| Crystal | Symmetry | Functional | Remark | Result |
|---|---|---|---|---|
| Mn2InAl | P4/mmm | PBEsol | without LO-TO splitting | highest Γ-point phonon frequency 332 cm⁻¹ |
| Ru2ZrSi3 | I4/mmm | r2SCAN | - | mass per unit volume 6.481 g/cc; mean NN distance 2.445 Å; cell length a 4.070 Å; cell length c 23.36 Å; mean first-shell distance ⟨R⟩ for the Ru site 2.343 Å |
| Sn3In3Ag4 | P2/c | r2SCAN | - | ΔHf 0.08 eV/atom |
| LiMgRbTe2 | I-4m2 | PBEsol | - | average electron effective mass 0.20 m0 |